According to PBEsol, Cu substituting for Zn (site 3 of 4) in Zn4S3Se (R3m) (1 in 16) has a substitutional energy of 1.65 eV.
At the HSE06 level, an As substitutional on Bi in Bi2FeO6 (P42/mnm) (1 out of 8) (remark: doubtful: it includes the strain energy of another functional's geometry) shows a substitutional energy of -1.10 eV.
At the PBEsol level, a C substitutional on P in Al2Ga4N5P (Cm) (1 out of 6) (remark: doubtful) shows a substitutional energy of -0.06 eV.
According to PBEsol, a Ba substitutional on Cs in Zn4CsP3 (P4/mmm) (1 out of 4) (remark: doubtful) has a substitutional energy of -0.87 eV.
At the GAM level, Al substituting for Hg (site 1 of 3) in Hg5Zn2Te7 (F222) (1 in 10) (remark: doubtful) shows a substitutional energy of 0.69 eV.
According to HSE06, S substituting for Cl in Rb2GeCl4Br2 (I4/mmm) (1 in 16) (remark: doubtful: it includes the strain energy of another functional's geometry) has a substitutional energy of 2.96 eV.
According to r²SCAN+SOC, a Zn substitutional on Cu in Cu2SrO2 (I41/amd) (1 out of 12) (remark: doubtful: it includes the strain energy of another functional's geometry) has a substitutional energy of 0.74 eV.
At the BEEF-vdW level, a Pd substitutional on Rh in RhTeBr (P3m1) (1 out of 9) shows a substitutional energy of 0.60 eV.
According to HSE06, a Mn substitutional on Sc (14-fold site) in Sc5Ge3 (Fmmm) (1 out of 20) (remark: doubtful: the cells may be in different spin or electronic states, so their differences needn't come from the stated change) has a substitutional energy of 0.67 eV.
According to GAM, a P substitutional on C (4-fold site) in Al6C3N2 (R-3m) (1 out of 12) has a substitutional energy of 0.56 eV.
At the MACE-MPA-0 (machine-learned potential) level, a Tl substitutional on In (site 2 of 3) in ordered In0.5Ga0.25Al0.25Sb (P-4m2) (1 out of 8) shows a substitutional energy of 0.53 eV.
At the PBEsol level, a Sb substitutional on Nb (next to 2 C and 4 N) in Nb3TiC2N2 (I4/mmm) (1 out of 12) shows a substitutional energy of 5.76 eV.
According to r2SCAN, a Ni substitutional on Ge in scheelite ZrGeO4 (1 out of 4) has a substitutional energy of 4.81 eV.
At the HSE06 level, a Cd substitutional on Ag in AuAg3Se2 (R32) (1 out of 12) (remark: doubtful: it includes the strain energy of another functional's geometry) shows a substitutional energy of 0.27 eV.
According to PBEsol, As substituting for S (4-fold site) in AgBS2 (R3c) (1 in 12) has a substitutional energy of 1.96 eV.
According to HSE06, a Ge substitutional on Sn (site 4 of 4) in Sn4Mg2Sr (P-1) (1 out of 16) has a substitutional energy of 0.12 eV.